Simulation summary

Formula & Space group & Functional & Result \\
\hline
NaMgSb (001) & #129 & r2SCAN & E_surf 0.2 J/m² \\
K3Mg3Al5Ir4O24 & #149 & r2SCAN+rVV10 & shear modulus 29.4 GPa; Young's modulus of elasticity 75.2 GPa \\
ScZrN & #119 & r2SCAN & theoretical Eg 0.0 eV \\
Y7Zn2H10 & #139 & PBEsol & density 4.89 g/cm3; energy above the convex hull of competing phases 3 meV atom⁻¹; total DOS at the Fermi energy 0.32 per eV per atom \\